With r2SCAN, we obtain for Ca2Ga3Al2 (space group No. 12) an average Bader volume of Ca of 14.9 Å³, an average Bader volume of Ga of 26.0 Å³ and an average Bader volume of Al of 19.5 Å³. Calculations on La2Ni3CuSi4 (space group P-4m2) with r2SCAN yield a width of the hyperbolic region of 0.00 eV and an average interband dielectric loss factor ε″ over the 800–2500 nm band of 28. Calculations on D023 MnPd3 with r2SCAN yield a plasma frequency ωp of 3.73 eV, a Fermi-surface rms average of vF of 3.25 ×10⁵ m/s, an electrical resistivity times electron MFP of 14.7 ×10⁻¹⁶ Ω m², a minimum plasma energy ħω_p of 2.41 eV, a maximum plasma frequency of 4.24 eV and a ρλ product along the best axis of 11.8 ×10⁻¹⁶ Ω m². With r2SCAN+SOC, we obtain for Rb5KH6 (space group No. 12) a r2SCAN gap with SOC of 3.37 eV. With r2SCAN, we obtain for Ti2Ta2Ir (space group I4/mmm) a bulk resistivity times mean free path along the axis where the product is largest of 31.7 ×10⁻¹⁶ Ω m². Calculations on TaNbC2 (space group R-3m) with r2SCAN yield a plasma frequency ωp of 7.11 eV, a Fermi-surface rms average of vF of 8.14 ×10⁵ m/s, an electrical resistivity times electron MFP of 8.22 ×10⁻¹⁶ Ω m², a minimum plasma energy ħω_p of 6.63 eV, a maximum plasma frequency of 7.34 eV and a ρλ product along the best axis of 7.87 ×10⁻¹⁶ Ω m². With r2SCAN, we obtain for Pd2AuBi2 (space group No. 12) an average Bader volume of Pd of 18.4 Å³, an average Bader volume of Au of 23.1 Å³ and an average Bader volume of Bi of 23.9 Å³. With r2SCAN, we obtain for PdAgZnGa (space group No. 216) a mean atomic volume of 15.0 Å³/atom. Calculations on LiBiMgBr6 (space group No. 163) with r2SCAN+rVV10 yield an EFG tensor eigenvalue Vzz for Li of -0.01 ×10²¹ V/m², a quadrupole asymmetry parameter for lithium of 0.00, an abs(CQ) for Li of 0.0095 MHz, a highest-frequency Li NQR line of 0.0047 MHz, an EFG tensor eigenvalue Vzz for Bi of 2.23 ×10²¹ V/m² and a quadrupole asymmetry parameter for bismuth of 0.00. With r2SCAN, we obtain for Ga2O3 (space group Ia-3) a conduction-band effective mass of 0.27 m₀. Experiment gives Ga2O3 (β, C2/m) an electron mass of 0.284 m_e (single crystal, 300 K, isotropic, no detectable anisotropy, n-type, optical Hall effect). Calculations on LiLa2OsO6 (space group No. 14) with r2SCAN yield a conduction-band effective mass of 3.10 m₀. With r2SCAN+U, we obtain for RbCeNiF6 (space group No. 163) a cerium site moment of 0.94 μB and a nickel site moment of 1.75 μB.